YRhAl5 [P4/mmm], neutral Y-on-Al antisite (11-fold site), 56-atom cell, from the pure elements
functional: DFT-PBEsol
remark: doubtful
defect formation enthalpy ΔH$_f$: 1.44 eV

Y8GaGe3Te4 [R-3m], neutral Ga-on-Ge antisite, 32-atom cell, from the pure elements
functional: PET-OMat-S (machine-learned potential)
defect formation enthalpy ΔH$_f$: 1.12 eV

monoclinic Ga$_2$Al$_2$P$_3$As [Pm, no. 6], neutral Ga on the Al site (Ga$_{\mathrm{Al}}$) (next to 2 As and 2 P), relative to the pure elements, supercell of 32 atoms
functional: DFT-HSE06
remark: doubtful: it includes the strain energy of another functional's geometry
defect formation enthalpy ΔH$_f$: 0.38 eV

NiAgCu2 [I4/mmm], neutral Cu vacancy, 32-atom cell, from the pure elements
functional: DFT-HSE06
remark: doubtful: it includes the strain energy of another functional's geometry
defect formation enthalpy ΔH$_f$: 1.02 eV

orthorhombic Y$_5$Ni$_2$Sn [Fmmm, no. 69], neutral Sn on the Ni site (Sn$_{\mathrm{Ni}}$), relative to the pure elements, supercell of 32 atoms
functional: DFT-PBEsol
defect formation enthalpy ΔH$_f$: -0.84 eV

rhombohedral RuCo$_2$PtAl$_4$ [R$\bar{3}$m, no. 166], neutral Ru on the Pt site (Ru$_{\mathrm{Pt}}$), relative to the pure elements, supercell of 32 atoms
functional: DFT-HSE06
remark: doubtful: it includes the strain energy of another functional's geometry
defect formation enthalpy ΔH$_f$: -0.37 eV

ScZnCrO4 [Imma], neutral Zn-on-Sc antisite, 28-atom cell, from the pure elements
functional: DFT-r2SCAN
defect formation enthalpy ΔH$_f$: 6.45 eV

orthorhombic Ta$_3$Ru$_4$Cu [Pmmm, no. 47], neutral missing Ru atom (v$_{\mathrm{Ru}}$) (next to 2 Cu, 6 Ru and 6 Ta), relative to the pure elements, supercell of 32 atoms
functional: DFT-PBEsol
defect formation enthalpy ΔH$_f$: 2.24 eV

Y3PtGa3 [P-1], neutral Pt-on-Ga antisite (next to 1 Ga and 3 Pt), 28-atom cell, from the pure elements
functional: PET-OMat-S (machine-learned potential)
defect formation enthalpy ΔH$_f$: -0.47 eV

tetragonal WRhPtNi [I$\bar{4}$m2, no. 119], neutral missing Ni atom (v$_{\mathrm{Ni}}$), relative to the pure elements, supercell of 32 atoms
functional: DFT-r2SCAN
defect formation enthalpy ΔH$_f$: 1.36 eV

trigonal Ga$_4$NP$_2$As [P3m1, no. 156], neutral Ga on the As site (Ga$_{\mathrm{As}}$), relative to the pure elements, supercell of 32 atoms
functional: r2SCAN+D3(BJ)-ATM
defect formation enthalpy ΔH$_f$: 1.56 eV

LaPtAlO6 [P312], neutral Pt interstitial, 27-atom cell, from the pure elements
functional: DFT-PBEsol
defect formation enthalpy ΔH$_f$: -1.83 eV

monoclinic ordered In$_{0.625}$Al$_{0.375}$As [Cm, no. 8], neutral missing As atom (v$_{\mathrm{As}}$) (site 3 of 8), relative to the pure elements, supercell of 32 atoms
functional: DFT-HSE06
remark: doubtful: it includes the strain energy of another functional's geometry
defect formation enthalpy ΔH$_f$: 2.58 eV

orthorhombic Al$_6$P$_2$As$_3$Sb [Pmm2, no. 25], neutral As on the Al site (As$_{\mathrm{Al}}$) (site 4 of 6), relative to the pure elements, supercell of 24 atoms
functional: DFT-HSE06
remark: doubtful: it includes the strain energy of another functional's geometry
defect formation enthalpy ΔH$_f$: 2.91 eV

monoclinic In$_4$Ga$_4$SeTe$_7$ [Pm, no. 6], neutral Se on the Ga site (Se$_{\mathrm{Ga}}$) (site 3 of 4), relative to the pure elements, supercell of 32 atoms
functional: r2SCAN+rVV10
remark: doubtful: it includes the strain energy of another functional's geometry
defect formation enthalpy ΔH$_f$: 1.80 eV

tetragonal La$_4$Rh [I4$_1$/amd, no. 141], neutral La on the Rh site (La$_{\mathrm{Rh}}$), Rh-rich environment, 30 atoms per supercell
functional: DFT-PBEsol
defect formation enthalpy ΔH$_f$: 3.33 eV